DFT results

La on Hf's site in a stack of monoclinic HfO2(001) between TiN(111) electrodes, 2.7 Å from the electrode's outer plane at interface 1, at a site bonded to 6 O, 6.3×10¹³ per cm² by DFT-PBEsol (remark: one site in one model; not checked against measurements) -> formation energy for an electron chemical potential equal to the electrode Fermi level, using double-hcp La and hcp Hf as elemental references -0.41 eV